Calculated properties

We ran binary-encounter-Bethe (BEB) theory on Hartree-Fock orbitals with an ωB97M-V threshold on gaseous PFBr (name: bromofluorophosphorus) (remark: this method missed its lab check) and found that its maximum total electron ionization cross section σ_max is 7.78 Å².
We ran binary-encounter-Bethe (BEB) theory on G0W0 levels//ωB97X-D3(BJ) on gaseous AlOI (name: iodooxoaluminium) (remark: this method missed its lab check) and found that its maximum total electron ionization cross section σ_max is 9.86 Å².
When gaseous Ph (name: phenyl radical) is calculated with binary-encounter-Bethe (BEB) theory on G0W0 levels//ωB97X-D3(BJ) (remark: this method missed its lab check), the maximum total electron ionization cross section σ_max is 13.7 Å².
When gaseous CuCp(CNMe) (name: (cyclopentadienyl)(methyl isocyanide)copper) is calculated with binary-encounter-Bethe (BEB) theory on G0W0 levels//ωB97X-D3(BJ) (remark: not checked against measurements), the maximum total electron ionization cross section σ_max is 23.2 Å² and the peak position of the electron-impact ionization cross section is 82 eV.
When gaseous CF3SO3H (name: trifluoromethanesulfonic acid) is calculated with binary-encounter-Bethe (BEB) theory on G0W0 levels//ωB97X-D3(BJ) (remark: this method missed its lab check), the maximum total electron ionization cross section σ_max is 11.8 Å².
When gaseous InF(OH)2 (name: fluorodihydroxoindium) is calculated with binary-encounter-Bethe (BEB) theory on Hartree-Fock orbitals with an ωB97M-V threshold (remark: this method missed its lab check), the maximum total electron ionization cross section σ_max is 7.95 Å².
When gaseous Sb(SH) (name: (sulfanyl)antimony) is calculated with binary-encounter-Bethe (BEB) theory on G0W0 levels//ωB97X-D3(BJ) (remark: this method missed its lab check), the maximum total electron ionization cross section σ_max is 9.79 Å².
We ran binary-encounter-Bethe (BEB) theory on G0W0 levels//ωB97X-D3(BJ) on gaseous WH2F3 (name: trifluorodihydridotungsten) (remark: not checked against measurements) and found that its maximum total electron ionization cross section σ_max is 9.00 Å² and its peak position of the electron-impact ionization cross section is 100 eV.
When gaseous BEt2 (name: diethylboron) is calculated with binary-encounter-Bethe (BEB) theory on G0W0 levels//ωB97X-D3(BJ) (remark: this method missed its lab check), the maximum total electron ionization cross section σ_max is 14.6 Å².
When gaseous MoMeCl4 (name: tetrachloro(methyl)molybdenum) is calculated with binary-encounter-Bethe (BEB) theory on G0W0 levels//ωB97X-D3(BJ) (remark: not checked against measurements), the maximum total electron ionization cross section σ_max is 22.1 Å² and the peak position of the electron-impact ionization cross section is 69 eV.
When gaseous AlH(tBu) (name: (tert-butyl)hydridoaluminium) is calculated with binary-encounter-Bethe (BEB) theory on G0W0 levels//ωB97X-D3(BJ) (remark: this method missed its lab check), the maximum total electron ionization cross section σ_max is 16.2 Å².
When gaseous SiMe3(iBu) (name: isobutyltrimethylsilane) is calculated with binary-encounter-Bethe (BEB) theory on G0W0 levels//ωB97X-D3(BJ) (remark: this method missed its lab check), the maximum total electron ionization cross section σ_max is 25.2 Å².
When gaseous GaMe2(NHtBu) (name: (tert-butylamido)dimethylgallium) is calculated with binary-encounter-Bethe (BEB) theory on G0W0 levels//ωB97X-D3(BJ) (remark: this method missed its lab check), the maximum total electron ionization cross section σ_max is 24.1 Å².
We ran binary-encounter-Bethe (BEB) theory on Hartree-Fock orbitals with an ωB97M-V threshold on gaseous GeMe(OH) (name: hydroxo(methyl)germanium) (remark: this method missed its lab check) and found that its maximum total electron ionization cross section σ_max is 8.24 Å².
We ran binary-encounter-Bethe (BEB) theory on G0W0 levels//ωB97X-D3(BJ) on gaseous TiCpF3 (name: (cyclopentadienyl)trifluorotitanium) (remark: not checked against measurements) and found that its maximum total electron ionization cross section σ_max is 17.5 Å² and its peak position of the electron-impact ionization cross section is 90 eV.
When gaseous Ru(C2H4)(CO) (name: carbonyl(ethylene)ruthenium) is calculated with binary-encounter-Bethe (BEB) theory on G0W0 levels//ωB97X-D3(BJ) (remark: not checked against measurements; a ground state's spin is unsure), the maximum total electron ionization cross section σ_max is 17.1 Å² and the peak position of the electron-impact ionization cross section is 72 eV.